With HISS, we obtain for Agᵢ in alpha-quartz silica (P3₂21) (total spin moment of 1 μB in the 0 charge state and 0 μB in the -1 charge state, with a metastable structure in the -1 charge state) (remark: one charge is never the lowest (negative U); this method missed its lab check) an ε(-/0) − E_v of 6.74 eV and an E_c − ε(-/0) of 2.24 eV.